DFT results

At the DFT (r2SCAN) level, a (415̄0)-oriented surface of KBa₆TaSi₆F₄₂ in #148 shows an ionization potential of 9.01 eV.
At the DFT (r2SCAN) level, a (111)-oriented surface of CaGa₄O₇ in #15 shows an ionization potential of 6.32 eV.
According to DFT (r2SCAN), a (112)-oriented surface of ordered MgSe₀.₅S₀.₅ in #115 has an ionization potential of 6.45 eV.
According to DFT (r2SCAN), the (11-20) surface of GaAl2GeSiAs3 in R3m has an ionization potential of 5.20 eV.
At the DFT (r2SCAN) level, a (121)-oriented surface of Al₂HfO₅ in #55 shows an ionization potential of 7.34 eV.
According to DFT (r2SCAN), a (120)-oriented surface of Cu₃MoAsSe₃ in #28 has an ionization potential of 4.34 eV.
According to r2SCAN+rVV10, a (001)-oriented surface of LiAl₅Sb₄Te₂ in #5 has an ionization potential of 4.43 eV.
According to DFT (r2SCAN), the (01-12) surface of BaMnO2 in P3121 has an ionization potential of 3.38 eV.